Computed values

| crystal | symmetry | system | theory | remark | formation enthalpy [eV] |
|---|---|---|---|---|---|
| Mg14GaSn | P-6m2, no. 187 | neutral vacancy on the magnesium sublattice (next to 1 Ga, 10 Mg and 1 Sn), 32-atom cell, μ_i = μ_i(pure element) | BLYP | doubtful: it includes the strain energy of another functional's geometry | 0.23 |
| TaSn3Se8 | P-3m1, no. 164 | neutral vacancy on the tin sublattice (site 2 of 2), 36-atom cell, μ_i = μ_i(pure element) | r2SCAN+D3(BJ) | - | 5.05 |
| In3GaP4 | I212121 | neutral P-on-In antisite (site 2 of 3), 32-atom cell, from the pure elements | DFT (PBEsol) | - | 2.22 |
| Sr2PtNi3Sb4 | P-4m2, no. 115 | neutral vacancy on the antimony sublattice (site 1 of 3), 30-atom cell, μ_i = μ_i(pure element) | DFT (r2SCAN) | - | 1.47 |